Simulation summary

At the DFT-r2SCAN level, MnPd4Sn in C2/m shows a states at Fermi level with spin-orbit coupling of 0.33 per eV per atom. According to r²SCAN+rVV10, monoclinic silver antimony selenide (AgSbSe<sub>2</sub>) in C2/c has a mean electron mass of 0.52 m_e.